DFT results

| Compound | Space group | System | Method | q_Bader(Pd) at the transition state [e] | Transition-state palladium magnetic moment [Bohr magnetons] | Relaxation volume at the saddle point [Å^3] | Minimum Pd-W distance at the transition state [Å] |
|---|---|---|---|---|---|---|---|
| W | Pm-3n | Pd_i migration | r2SCAN meta-GGA | -1.09 | 0 | 21.9 | 2.21 |